Simulation summary

Compound	Case	Functional	Remark	Work function of the uncoated surface [eV]
unmodified copper (100)	ordered monolayer of the thiol C11H24OS (R-SH → RS* + ½ H2, R = 11-hydroxyundecyl), Γ = 4.51 molecules nm⁻², 2/cell	BEEF-vdW on rev-vdW-DF2 geometries	not checked against measurements	4.73
unmodified molybdenum (110)	ordered monolayer of the phosphonic acid C11H23O3P (R-PO(OH)2 → RPO3H* + ½ H2, R = undec-10-enyl), Γ = 4.77 molecules nm⁻², 1/cell	optB88-vdW on rev-vdW-DF2 geometries	not checked against measurements; noisy by about 0.05 eV	4.85
unmodified tungsten (110)	ordered monolayer of the amine C18H39N (R-NH2 → RNH2*, R = octadecyl), Γ = 4.04 molecules nm⁻², 2/cell	optB88-vdW on rev-vdW-DF2 geometries	not checked against measurements; noisy by about 0.05 eV	5.07